First-principles data

Task: estimate the RPBE ΔSCF on r2SCAN+rVV10 geometries result for a C atom (in C6H14N; bonded to H, N and 2 C; C-N 1.50 Å, C-C 1.53 Å) of the adsorbed product of the step SiH3(NiPr2) → SiH3* + NiPr2* on Mo(110) surface with a 1/2 ML (2×1) oxygen overlayer in threefold sites (adsorbate coverage of 0.89 per nm²) (remark: its lab check passed, but had no case like this; the product may have lower forms).
Answer: BE(C 1s) relative to the Fermi edge with single-line experimental calibration 285.11 eV

Q: What does PBEsol on HSE06 geometries give for a Co-on-Al substitution in α-Al2O3 (charge -1, spin 3/2, about C3 symmetry, nucleus: O with 3 Al at 1.81 to 1.93 Å and 1 Co at 2.14 Å, 2.14 Å from the atom with the most spin, mean of 3 alike)?
A: The a_iso(¹⁷O) is -13.2 MHz, the ¹⁷O dipolar hyperfine coupling T (A∥ = a_iso + 2T) is -3.64 MHz, the oxygen-17 quadrupole coupling constant (QCC) is 2.15 MHz and the Voronoi spin population of the atom is 0.060 electrons.

Q: What does HSE06 (partly with r2SCAN force constants) + T-matrix and Boltzmann transport give for a W-on-Ga substitution in α-Ga2O3 in R-3c, No. 167 (charge +3, defect conc. 1E20 cm-3, w/o free-carrier scattering) (remark: the same calculation in r2SCAN missed its lab check on dopants that give free carriers; the defect's scattering is probably a little low)?
A: The lattice thermal conductivity perpendicular to the c axis at 300 K is 10.8 W/mK and the c-axis lattice thermal conductivity κL at 300 K is 12.2 W/mK.

Task: estimate the RPBE ΔSCF on r2SCAN+rVV10 geometries result for a C atom (in a molecule with no bond to the surface; bonded to 3 H and N; C-N 1.45 Å; one of 2 alike) of intact adsorbed Ta(NMe2)5 on pristine NiAl(110) (adsorbate coverage of 1.08 per nm²) (remark: not checked against measurements; the hole is probably overscreened in this small cell; a charge-transfer final state, so the main line may lie higher).
Answer: C 1s XPS chemical shift vs. C bonded to 3 H and N in gas-phase Ta[N(CH3)2]5 (adsorbate-free surface work function added) 0.46 eV

Q: What does RPBE//rev-vdW-DF2 give for SiH3CH3 adsorbed on Si-terminated PtSi(011) (axes b < a < c) precovered with 4.4 PF3 per nm² (supercell area of 1.58 nm²) (remark: the same calculation in rev-vdW-DF2 missed its lab check on clean surfaces; the layer rearranges into a lower form than its reference; the search may have missed a lower arrangement of the layer)?
A: The adsorption energy (negative values indicate binding) is 0.12 eV and the E_ads − E_ads(clean surface), positive if weaker is -0.05 eV.

Q: What does rev-vdW-DF2 give for solid Ti(C9H20N3)2Cl2 (C9H20N3 has SMILES CCN=C([N-]C(C)(C)C)N(C)C) (hypothetical molecular crystal built by substitution in the Zr analogue's structure, P21/c, 4 f.u. in the primitive cell, crystallographic disorder replaced by an ordered arrangement)?
A: The mass density is 1.296 g/cm^3 and the unique-axis lattice constant is 11.862 Å.

Q: What does optB88-vdW//rev-vdW-DF2 give for atomic H adsorbed on Si-terminated NbSi2(10-12) precovered with 3.9 Cl per nm² (1.53 nm² cell) (remark: the same calculation in rev-vdW-DF2 missed its lab check on clean surfaces)?
A: The E_f [reference species: H2(g)] is -0.24 eV and the E_ads − E_ads(clean surface), positive if weaker is 0.19 eV.

Q: What does r2SCAN with a full core hole give for an O atom (neighbours Ga at 1.80 Å (which has 4 O), In at 2.10 Å (5 O), In at 2.16 Å (6 O)) in non-crystalline In–Ga–Zn oxide with [In]:[Ga]:[Zn] = 3:2:1 (sample 6, generated by quenching, no defect introduced, smeared by 1 eV, energy axis anchored to the peak position measured for ZnO) (remark: not checked against measurements; a learned potential made the glass)?
A: The maximum cross-section σ_max of the 1st of 2 O K-edge absorption peaks is 1.35 Mb and the cross section at the 2nd of 2 maxima in the O K-edge NEXAFS is 0.79 Mb.

Q: What does r2SCAN-D4//ωB97X-D3(BJ) give for the gas-phase dissociation MnEt(CO)5 → MnEt(CO)4 + CO (remark: not checked against measurements)?
A: The energy required to break the bond at T = 0 K is 1.13 eV.

Q: What does LAK with a full core hole on r2SCAN geometries give for an O atom (neighbours Ga at 1.82 Å (which has 4 O), Ga at 1.84 Å (4 O), Zn at 1.99 Å (4 O)) in a-Ga-Zn-O (cation ratio Ga:Zn = 5:1) (sample 5, generated by quenching, no defect introduced, smeared by 1 eV, energy axis anchored to the peak position measured for ZnO) (remark: such values missed their lab check; a learned potential made the glass)?
A: The O K-edge XANES onset energy at σ = 0.25 Mb is 532.89 eV, the E_centroid (O K-edge XAS, 528–548 eV) is 538.74 eV, the 1st peak energy in O K-XANES (of 3 peaks) is 536.7 eV, the O K-edge absorption peak energy (2nd of 3 peaks) is 541.7 eV and the O K-edge absorption peak energy (3rd of 3 peaks) is 545.0 eV.

Task: estimate the ωB97X-D3(BJ) result for the metathesis reaction Mo(CH3)3F3 + Al(CH3)3 → Mo(CH3)4F2 + Al(CH3)2F in the gas phase.
Answer: ΔSr(T = 298 K, P = 1 bar) -6.0 J/(mol K) and zero-point energy difference (products minus reactants) 4.9 kJ mol⁻¹

Task: estimate the HISS result for a P vacancy with added H near the interface of pseudomorphic In0.5Ga0.5As on InP(001) (2.3 Å into the InP from interface 1) (remark: one site in one model; not checked against measurements).
Answer: passivation reaction energy relative to H2 molecules, with the Fermi level at In0.5Ga0.5As midgap (negative if exothermic) 0.06 eV